orthorhombic ordered Zr₃Al₀.₅Ga₀.₅Se (space group Amm2) was studied in HSE12s, where its volume per atom equals 21.1 Å³/atom.
triclinic TiNbTa₈Mo₂ (space group P1̄) was studied in HSE, where its volume per atom equals 17.5 Å³/atom.
Within MS-PBEl, cubic W₄Ta₇Mo₅ (space group P4̄3m) is found to have a volume per atom of 16.4 Å³/atom.
Within r²SCAN, SrLiTeF (space group P4/nmm) is found to have a volume per atom of 22.1 Å³/atom.
monoclinic InSb₅Se₄Te₅ (space group Cm) was studied in rVV10, where its volume per atom equals 31.5 Å³/atom.
Within PET-OMat-S (machine-learned potential), Hf3Co2Cu2Au (space group Ama2) is found to have a volume per atom of 16.0 Å³/atom.
cubic MnRuNiGa (space group F4̄3m) was studied in SevenNet-0 (machine-learned potential), where its volume per atom equals 12.9 Å³/atom.
Cd2Zn3Se2Te3 (space group Cm) was studied in PET-OMat-S (machine-learned potential), where its volume per atom equals 29.6 Å³/atom.
Within PET-OMAD-S (machine-learned potential), tetragonal Sr₂PdGa₁₀ (space group I4/mmm) is found to have a volume per atom of 19.7 Å³/atom.
monoclinic Li₃Ba₂NbN₄ (space group C2/c) was studied in r²SCAN, where its volume per atom equals 15.4 Å³/atom.
tetragonal ordered Hf₀.₅Ti₀.₅PdGe₂ (space group P4mm) was studied in r²SCAN+SOC, where its volume per atom equals 16.4 Å³/atom.
Within PET-OMat-S (machine-learned potential), VZnGa2 (space group I-4m2) is found to have a volume per atom of 14.8 Å³/atom.
tetragonal Sc₂Ag₃ (space group I4/mmm) was studied in HSE, where its volume per atom equals 19.4 Å³/atom.
Sr2OsH6 (space group Fm-3m) was studied in HSE, where its volume per atom equals 12.2 Å³/atom.
LaAuSi (space group Cmcm) was studied in r²SCAN, where its volume per atom equals 23.4 Å³/atom.
Within r²SCAN, monoclinic ordered In₀.₅Ga₀.₂₅Al₀.₂₅Te (space group C2) is found to have a volume per atom of 33.8 Å³/atom.